Simulation summary

DD-PBE0 on HSE06 geometries gives the C self-interstitial paired with Si-site Ga (C_i–Ga_Si) in 4H-SiC (4H polytype, charge 0, spin 1/2, on the quasi-cubic site of Si, about Cs symmetry, nucleus: Si with 4 C at 1.79 to 1.86 Å, 1.79 Å from the atom with the most spin, mean of 2 alike) (remark: the isotropic part lacks core polarization) a ²⁹Si Fermi contact term of -83.7 MHz and a ²⁹Si anisotropic hyperfine parameter b (with A∥ = a + 2b) of -11.1 MHz. DD-PBE0 on HSE06 geometries predicts that a Te substitutional paired with a Te substitutional (Te_Si–Te_Si) in diamond cubic Si (charge +1, spin 1/2, about C3v symmetry, nucleus: Si with 3 Si at 2.33 to 2.35 Å and 1 Te at 2.57 Å, 4.88 Å from the atom with the most spin, mean of 3 alike) (remark: probably depends on the cell's size; the isotropic part lacks core polarization) has a ²⁹Si Fermi contact term of -1.91 MHz and a ²⁹Si anisotropic hyperfine parameter b (with A∥ = a + 2b) of -0.88 MHz. DD-PBE0 on HSE06 geometries gives Si-site Hf paired with Si-site Hf (Hf_Si–Hf_Si) in β-Si3N4 [P63/m, No. 176] (charge -1, spin 1/2, about C1 symmetry, nucleus: Si with 4 N at 1.68 to 1.75 Å, 3.0 Å from the atom with the most spin) (remark: the isotropic part lacks core polarization) a ²⁹Si Fermi contact term of -2.67 MHz and a ²⁹Si anisotropic hyperfine parameter b (with A∥ = a + 2b) of -2.97 MHz. HSE06 gives Co on Si's site in zinc-blende SiGe [F-43m] (an ordered alloy, charge 0, spin 1/2, about C3v symmetry, nucleus: Si with 4 Ge at 2.40 to 2.41 Å, 3.89 Å from the atom with the most spin, mean of 6 alike) (remark: may be spin-contaminated; the isotropic part lacks core polarization) a ²⁹Si Fermi contact term of -3.18 MHz and a ²⁹Si anisotropic hyperfine parameter b (with A∥ = a + 2b) of 3.29 MHz. DD-PBE0 on HSE06 geometries gives O on the N site paired with N-site C (O_N–C_N) in sinoite (Si2N2O) (charge +1, spin 1/2, about C1 symmetry, nucleus: Si with 2 O at 1.59 to 1.78 Å, 1 N at 1.69 Å and 1 C at 1.79 Å, 1.79 Å from the atom with the most spin) (remark: the isotropic part lacks core polarization) a ²⁹Si Fermi contact term of 46.7 MHz and a ²⁹Si anisotropic hyperfine parameter b (with A∥ = a + 2b) of -1.45 MHz. r2SCAN on HSE06 geometries predicts that a F interstitial paired with Si-site Zr (F_i–Zr_Si) in low quartz (SiO2) (charge 0, spin 1/2, about C1 symmetry, nucleus: Si with 4 O at 1.61 Å, 3.32 Å from the atom with the most spin) (remark: the isotropic part lacks core polarization) has a ²⁹Si Fermi contact term of 2.89 MHz and a ²⁹Si anisotropic hyperfine parameter b (with A∥ = a + 2b) of -0.34 MHz. HSE06 predicts that Si on Hf's site next to Y on Hf's site in HfSiO4 [I41/amd] (charge 0, spin 1/2, about Cs symmetry, nucleus: Si with 4 O at 1.59 to 1.65 Å, 3.1 Å from the atom with the most spin) (remark: a lower, rearranged state exists; the isotropic part lacks core polarization) has a ²⁹Si Fermi contact term of 1.37 MHz and a ²⁹Si anisotropic hyperfine parameter b (with A∥ = a + 2b) of -0.37 MHz. PBEsol on HSE06 geometries predicts that a H interstitial paired with Si-site Al (H_i–Al_Si) in zircon-type ZrSiO4 (charge +1, spin 1/2, about C1 symmetry, nucleus: Si with 4 O at 1.62 to 1.63 Å, 3.44 Å from the atom with the most spin) (remark: the isotropic part lacks core polarization) has a ²⁹Si Fermi contact term of 3.24 MHz and a ²⁹Si anisotropic hyperfine parameter b (with A∥ = a + 2b) of -0.20 MHz.